Calculated properties

Experiment gives La(NO3)3 (phase not stated) a formation enthalpy of -1254 kJ/mol, or -0.9998 eV/atom. r2SCAN+rVV10 predicts that La(NO3)3 [P21/c] has a formation energy of -1.09 eV per atom.
r2SCAN+U gives SrNiF5 [P212121] a hole mass (along c) of 3.3 m_e, a hole mass (along b) of 3.8 m_e and a hole mass (along a) of 4.8 m_e.